| Crystal | Symmetry | System | Functional | Surface energy [J/m2] |
|---|---|---|---|---|
| Hf4NbScSi4 | No. 83 | (211)-oriented surface | r2SCAN meta-GGA | 2.07 |
| SrTeO4 | I41/a | (101) surface | r2SCAN meta-GGA | 0.70 |